At the PBEsol+DMFT level, Ru3As (Pm-3n) shows a largest long-lived d-shell local moment in the paramagnetic state of 0.282 μB, a largest instantaneous d-electron local moment of 1.600 μB and a ratio of the quasiparticle effective mass to the band mass of 1.298.

According to HSE06, F3 Pt1 Tl1 (Pm3̄m) (remark: without LO-TO splitting) has a maximum zone-center phonon frequency (no LO-TO splitting) of 400 cm⁻¹.

At the PET-OMat-S (machine-learned potential) level, Cr3Al4Ga4 (Cm) shows a mean atomic volume of 14.2 Å³ per atom.

At the PET-MAD-S 1.6 (machine-learned potential) level, Al1 Br4 Cu1 (I4̄) (same cell size and shape as CuGaBr₄) shows a B_0 of 11 GPa.

According to PBEsol, Ag2 Cd1 Ge1 Se3 Te1 (Cm) has a formation energy per atom of -0.21 eV per atom.

According to LDA, Ga2 P1 Sb1 (Pmc2₁) (same cell size and shape as Ga₂AsP) has a theoretical band-gap energy of 0.27 eV.

At the HSE06 level, Hg1 N3 O6 Tl1 (R3) shows a theoretical band-gap energy of 2.68 eV.

According to GW (G0W0@PBEsol), Al2 Ba1 Hf2 O8 (P3̄) has a theoretical smallest direct gap of 6.299 eV.

At the HSE06 level, chalcopyrite AgAlS2 (I-42d) (at 1 GPa) shows a relative volume change of -1.503 %.

At the optB86b-vdW level, Hg1 Pt1 Sr2 (R3m) (remark: doubtful) shows an average electron speed at the Fermi level of 4.954 10⁵ m/s.

According to r2SCAN, Mo1 Nb3 W4 (I4/mmm) (I4/mmm-ordered, unlike-pair fraction 42%) has a mass density of 13.92 g/cm3, a mean nearest-neighbour distance of 2.772 Å, a length of lattice vector a of 4.537 Å and a lattice parameter c of 25.73 Å.

At the PBEsol level, Ba2 Ni1 Pt1 S6 (Fm3̄m) (at a pressure of 2 GPa) shows an electronic density of states near the Fermi level (within about 0.2 eV) of 1.065 states/eV per atom.

According to PBEsol, CoIr2Al2 (I4/mmm) has an electronic density of states near the Fermi level (within about 0.2 eV) of 0.797 states/eV per atom, a spin polarization P close to the Fermi level of -35.16 % and a maximum local spin moment of 1.961 μB.

At the PBEsol level, FeIr4 (C2/m) (-2% biaxial strain in the (001) plane) shows an electronic density of states near the Fermi level (within about 0.4 eV) of 0.956 states/eV per atom, a maximum local spin moment of 2.207 μB, an energy relative to the unstrained structure of 22.75 meV/atom and a mean biaxial stress (tension positive) of -13.94 GPa.

At the r2SCAN level, ZrVSi2O7 (C2) (spins ferromagnetic) shows a maximum local spin moment of 2.627 μB.

At the HSE06 level, F6 Ni1 Ta1 (P4/mmm) (P4/mmm-ordered, unlike-pair fraction 33%) shows a maximum local spin moment of 1.821 μB.

At the r2SCAN level, Si7 Sn1 (I4̄2m) shows a mean atomic volume of 21.6 Å³ per atom.

At the rVV10 level, C₂H₁₂B₂N₂ (P2₁/c) (remark: doubtful) shows a conduction-band effective mass of 1.36 m_e.

At the SevenNet-0 (machine-learned potential) level, Cr3 Cu2 Nb1 S8 (R3̄m) shows a formation energy per atom of -0.71 eV per atom.

According to PBEsol, Cu2 Ta1 (I4/mmm) has a mean atomic volume of 13.5 Å³ per atom.

At the HSE06 level, Ge1 H6 Sr1 (Fm3̄m) shows a mean atomic volume of 16.3 Å³ per atom.

At the HSE06 level, Hg1 Mg5 S4 Se2 (P3m1) shows a formation energy per atom of -1.29 eV per atom.

At the HSE06 level, Al3 As5 Ga4 P2 (Imm2) (at a pressure of 2 GPa) shows a length of lattice vector a of 3.939 Å, a lattice constant b of 3.939 Å, a lattice parameter c of 38.96 Å, a mass density of 4.376 g/cm3, a mean nearest-neighbour distance of 2.403 Å and a shortest P–X distance (X in the first shell) of 2.370 Å.

At the PET-OMat-S (machine-learned potential) level, Mg1 S1 Te3 Zn3 (Amm2) (uniaxial [100] strain of +2%, laterally clamped) shows an energy relative to the unstrained structure of 2.383 meV/atom and a σ (uniaxial, tension positive) of 1.315 GPa.